Crystal  Symmetry  Case  Theory  Remark  Result
Ti2Mn4Al3  I4/mmm  (001) surface  RPBE  on (001), next to Al  activation barrier Ea for dissociating gaseous H2 on the surface, calculated with the RPBE functional 1.02 eV; RPBE transition-state energy for H2 dissociation 1.02 eV
Ba3Zr2O7  I4/mmm  (001) surface  RPBE  on (001), next to Ba and O  activation barrier Ea for dissociating gaseous H2 on the surface, calculated with the RPBE functional 0.23 eV; RPBE transition-state energy for H2 dissociation 0.23 eV; RPBE dissociative adsorption energy of H2 (adjacent fragments) 0.17 eV
Ni2Zn3Si  Fd-3m  (111) surface  RPBE  on (111), next to Si and Zn  activation barrier Ea for dissociating gaseous H2 on the surface, calculated with the RPBE functional 0.58 eV; RPBE transition-state energy for H2 dissociation 0.58 eV; RPBE dissociative adsorption energy of H2 (adjacent fragments) -0.31 eV
Ba2Cu2Al  R-3m  (0001) surface  RPBE  on (0001), next to Ba  activation barrier Ea for dissociating gaseous H2 on the surface, calculated with the RPBE functional 0.334 eV; RPBE transition-state energy for H2 dissociation 0.33 eV; RPBE dissociative adsorption energy of H2 (adjacent fragments) -0.84 eV
LaZnSbO  P4/nmm  (102) surface  RPBE  on (102), next to La and O  activation barrier Ea for dissociating gaseous H2 on the surface, calculated with the RPBE functional 0.87 eV; RPBE transition-state energy for H2 dissociation 0.87 eV; RPBE dissociative adsorption energy of H2 (adjacent fragments) 0.80 eV
YNiB4  I4/mmm  (111) surface  RPBE  on (111), nearest to Ni  activation barrier Ea for dissociating gaseous H2 on the surface, calculated with the RPBE functional 0.28 eV
TiAl2Si  I4/mmm  (112) surface  RPBE  on (112), next to Si and Ti  activation barrier Ea for dissociating gaseous H2 on the surface, calculated with the RPBE functional 0.45 eV; ΔE‡(H2* dissociation, RPBE) 0.60 eV; RPBE transition-state energy for H2 dissociation 0.45 eV
Nb2S  C2/m  (001) surface  RPBE  on (001), next to Nb  activation barrier Ea for dissociating gaseous H2 on the surface, calculated with the RPBE functional 0.34 eV; ΔE‡(H2* dissociation, RPBE) 0.49 eV; RPBE transition-state energy for H2 dissociation 0.34 eV; RPBE dissociative adsorption energy of H2 (adjacent fragments) 0.22 eV
In2GeTe  I-42d  (110) surface  RPBE  on (110), next to In and Te  activation barrier Ea for dissociating gaseous H2 on the surface, calculated with the RPBE functional 1.27 eV; RPBE transition-state energy for H2 dissociation 1.27 eV; RPBE dissociative adsorption energy of H2 (adjacent fragments) 1.01 eV
α-Ta2C  P-3m1  (0001) surface  RPBE  on (0001), nearest to Ta  activation barrier Ea for dissociating gaseous H2 on the surface, calculated with the RPBE functional 0.05 eV
La2SnAs  Cmcm  (111) surface  RPBE  on (111), next to La and Sn  activation barrier Ea for dissociating gaseous H2 on the surface, calculated with the RPBE functional 0.347 eV; RPBE transition-state energy for H2 dissociation 0.35 eV; RPBE dissociative adsorption energy of H2 (adjacent fragments) 0.19 eV
orthorhombic BaZn2As2  -  (001) surface  RPBE  on (001), next to As and Ba  activation barrier Ea for dissociating gaseous H2 on the surface, calculated with the RPBE functional 0.668 eV; RPBE transition-state energy for H2 dissociation 0.67 eV
Sc4SbTe3  I4/mmm  (100) surface  RPBE  on (100), next to Sc  activation barrier Ea for dissociating gaseous H2 on the surface, calculated with the RPBE functional 1.072 eV; RPBE transition-state energy for H2 dissociation 1.07 eV
chalcopyrite CuBSe2  -  (102) surface  RPBE  on (102), nearest to B and Se  activation barrier Ea for dissociating gaseous H2 on the surface, calculated with the RPBE functional 0.91 eV; RPBE transition-state energy for H2 dissociation 0.91 eV
L10 CoPt  P4/mmm  (101) surface  RPBE  on (101), next to Co and Pt  activation barrier Ea for dissociating gaseous H2 on the surface, calculated with the RPBE functional 0.18 eV; RPBE transition-state energy for H2 dissociation 0.18 eV; RPBE dissociative adsorption energy of H2 (adjacent fragments) -0.39 eV
ScZr2N3  Immm  (103) surface  RPBE  on (103), next to N and Zr  activation barrier Ea for dissociating gaseous H2 on the surface, calculated with the RPBE functional 0.767 eV; RPBE transition-state energy for H2 dissociation 0.77 eV; RPBE dissociative adsorption energy of H2 (adjacent fragments) 0.55 eV